Simulation summary

According to r²SCAN, Cd1 F6 Zr1 (Fm-3m) has a magnetic moment per atom of 0.0 μ_B/atom.

According to r²SCAN, Cd1 Na1 P1 (P6$_3$/mmc) has a magnetic moment per atom of 0.0 μ_B/atom.

At the HSEsol level, Li5Te2I (R3m) shows a magnetic moment per atom of 0.0 μ_B/atom.

At the r²SCAN level, Pt3 S4 Tl2 (Fmmm) shows a magnetic moment per atom of 0.0 μ_B/atom.

According to r²SCAN, Ba1 Co1 Mn1 S4 (I-4) has a magnetic moment per atom of 0.0 μ_B/atom.

According to r²SCAN, Bi2 Ca1 Ni2 Zr1 (P-4m2) has a magnetic moment per atom of 0.0 μ_B/atom.

According to r²SCAN, F4 Nb1 O1 Rb1 (C2) has a magnetic moment per atom of 0.0 μ_B/atom.

According to r2SCAN+U, Cr1 Cs2 F6 Li1 (Fm-3m) (remark: the magnetic order is undecided) has a magnetic moment per atom of 0.3 μ_B/atom.

According to r2SCAN+rVV10, HgSnSe2 (R-3m) has a magnetic moment per atom of 0.0 μ_B/atom.

At the r²SCAN level, CoZnGe (Cmce) shows a magnetic moment per atom of 0.0 μ_B/atom.

At the r2SCAN+rVV10 level, Cu2 Mg1 O4 (Fd-3m) shows a magnetic moment per atom of 0.6 μ_B/atom.

At the GGA-PBE level, As1 S1 Ta1 Zr1 (P3m1) shows a magnetic moment per atom of 0.0 μ_B/atom.

According to r²SCAN, TiIrPt2 (P4/mmm) has a magnetic moment per atom of 0.0 μ_B/atom.

At the r2SCAN+rVV10 level, TaPO2N2 (Cmcm) shows a magnetic moment per atom of 0.0 μ_B/atom.

At the r2SCAN+U level, Cs3Fe3O2Cl8 (Imm2) shows a magnetic moment per atom of 0.0 μ_B/atom.

According to r²SCAN, Li1 Lu1 P2 Zn1 (P3m1) has a magnetic moment per atom of 0.0 μ_B/atom.

At the r2SCAN+rVV10 level, Bi8 Mg9 (R3m) shows a magnetic moment per atom of 0.0 μ_B/atom.

According to r²SCAN, O2 Pt1 Rb2 (Immm) has a magnetic moment per atom of 0.0 μ_B/atom.

At the PBE+U level, La2NiFeO6 (C2/m) shows a magnetic moment per atom of 0.0 μ_B/atom.

According to r2SCANh, Cu2B6S3 (I4122) has a magnetic moment per atom of 0.0 μ_B/atom.

According to r2SCAN+U+rVV10, Br6 Mo2 N1 Rb3 (I4/mmm) (remark: the magnetic order is undecided) has a magnetic moment per atom of 0.5 μ_B/atom.

According to r²SCAN, C3 Fe2 Si1 W3 (Amm2) has a magnetic moment per atom of 0.0 μ_B/atom.

At the r²SCAN level, Na1 Ni1 O6 V2 (Immm) (remark: the magnetic order is undecided) shows a magnetic moment per atom of 0.1 μ_B/atom.

According to r²SCAN, Ba1 H7 La2 (I4/mmm) has a magnetic moment per atom of 0.0 μ_B/atom.

At the HSE level, Nowotny–Juza LiZnN shows a magnetic moment per atom of 0.0 μ_B/atom.

At the r2SCAN+rVV10 level, Ac2 Na2 S5 Zn1 (P3m1) shows a magnetic moment per atom of 0.0 μ_B/atom.

At the HSE level, CrVO4 (I41md) shows a magnetic moment per atom of 0.5 μ_B/atom.

According to r²SCAN, Fe1 Ga1 Mn1 S4 (I-4) has a magnetic moment per atom of 0.0 μ_B/atom.

According to r2SCAN+U, Cu1 Mn1 Na1 O4 (C2/m) (remark: the magnetic order is undecided) has a magnetic moment per atom of 0.1 μ_B/atom.

At the r²SCAN level, In1 Zr1 (P4/mmm) shows a magnetic moment per atom of 0.0 μ_B/atom.

According to r²SCAN, half-Heusler NbIrGe (F-43m) has a magnetic moment per atom of 0.0 μ_B/atom.

According to r2SCAN+rVV10, Cu2 La1 Li1 O5 (P-1) has a magnetic moment per atom of 0.0 μ_B/atom.